DFT results

| compound | case | functional | remark | result |
|---|---|---|---|---|
| Fe on the Ga site at the 180° domain boundary on the (213̄0) plane in wurtzite GaN | array of kinks spaced 2.5 cells apart on an IDB*, wall moves as the kinks move, defect of charge 0, wall area 87 Å²/defect | PBEsol on r²SCAN+rVV10 geometries | not checked against measurements | binding energy to the wall (positive if they attract) 0.089 eV; size of its energy difference between the two domains 0.000 eV |
| V_O at the 180° (010) DW in polar o-phase HfO₂ (Pca2_1) | with the tetragonal pattern kept and the polar layers in register, at +1% biaxial strain across the polar axis, charge 0, defect at (0.25, 0.75, 0.25) of the non-polar parent's cell, 3-fold O site, one defect per 53 Å² of wall | LDA on r²SCAN+rVV10 geometries | not checked against measurements | binding energy to the wall (positive if they attract) 0.054 eV; size of its energy difference between the two domains 0.001 eV |
| Na on the Zn site at the 180° domain boundary on the (213̄0) plane in wurtzite ZnO | array of kinks spaced 2.5 cells apart on an IDB*, wall moves as the kinks move, defect of charge -1, wall area 89 Å²/defect | HSE06 on r²SCAN+rVV10 geometries | not checked against measurements; uncorrected for its images' field, which can attract the wall | binding energy to the wall (positive if they attract) 0.071 eV; size of its energy difference between the two domains 0.001 eV |
| Si-for-Hf substitution at the (010)-plane 180° ferroelectric domain wall in o-phase (Pca2_1) HfO₂ | with the tetragonal pattern reversed and the polar layers in register, which is locally Pbca, at -2% biaxial strain across the polar axis, charge 0, defect at (0, 0, 0) of the non-polar parent's cell, one defect per 52 Å² of wall | r²SCAN on r²SCAN+rVV10 geometries | not checked against measurements | binding energy to the wall (positive if they attract) 0.015 eV; size of its energy difference between the two domains 0.000 eV |
| a vacancy of O at the 180° domain wall on (010) in polar orthorhombic (Pca21) Hf0.5Zr0.5O2 | with the tetragonal pattern kept and the polar layers in register, cations ordered in planes that alternate along c, at -1% biaxial strain across the polar axis, charge 0, defect at (0.25, 0.75, 0.25) of the non-polar parent's cell, 3-fold O site, one defect per 53 Å² of wall | LDA on r²SCAN+rVV10 geometries | not checked against measurements; the wall slides freely from some places; the wall is held partway through a step, so it depends on the defects' spacing | binding energy to the wall (positive if they attract) 0.189 eV |
| B on the Ga site at the 180° domain boundary on the (112̄0) plane in wurtzite GaN | armchair IDB, q = 0, 114 Å² of boundary per defect | HSE06 on r²SCAN+rVV10 geometries | not checked against measurements | binding energy to the wall (positive if they attract) 0.277 eV; size of its energy difference between the two domains 0.000 eV |
| Mn in place of Al at the 180° domain wall on (11-20) in wurtzite AlN | the armchair inversion boundary, charge -1, one defect per 107 Å² of wall | LDA on r²SCAN+rVV10 geometries | not checked against measurements; uncorrected for its images' field, which can attract the wall | binding energy to the wall (positive if they attract) 0.012 eV; size of its energy difference between the two domains 0.000 eV |
| Y_Ti defect at a head-to-tail 90° (101) domain wall in tetragonal PbTiO₃ | charge state -1, defect at fractional coordinates (0.5, 0.5, 0.5) of the nonpolar parent cell, one defect per 89 Å² of domain wall | r²SCAN on r²SCAN+rVV10 geometries | not checked against measurements; the periodic cell distorts the wall's potential step; uncorrected for its images' field, which can attract the wall | binding energy to the wall (positive if they attract) 0.133 eV; size of its energy difference between the two domains 0.001 eV |